Simulation summary

vdW-DF-cx run on RuGa2 (space group P4/mmm) finished: cell volume per atom = 17 Å3/atom
HSE06 run on BaCaZnP2 (space group Cmc21) (remark: doubtful: it includes the strain energy of another functional's geometry) finished: heat of formation = -1.1 eV atom⁻¹
rVV10 run on C6H11NO2 (space group P-1), +1.5% uniaxial strain along [010], other dimensions held (remark: doubtful: a label or description may not fit the structure that was computed) finished: electron effective mass = 2.71 mₑ
r2SCAN+D3(BJ) run on SrLi4P2 (space group Cmmm) finished: density of states within about 0.2 eV of the Fermi energy = 0.087 states/eV per atom
PBEsol run on Ti2Pt3Ni3 (space group Pmmm) finished: heat of formation = -0.7 eV atom⁻¹
PBEsol run on La6BiSbO6 (space group Cm) finished: calculated lowest direct bandgap = 0.656 eV
HSE06 run on BaSrYTaO6 (space group I-4) (remark: doubtful) finished: directionally averaged hole effective mass (harmonic mean) = 2.872 mₑ
r2SCAN run on AuAg2Sn4 (space group C2/m), +3% biaxial strain in the (001) plane finished: density of states within about 0.2 eV of the Fermi energy = 0.410 states/eV per atom, strain energy = 11.02 meV atom⁻¹, mean biaxial stress (tension positive) = 2.325 GPa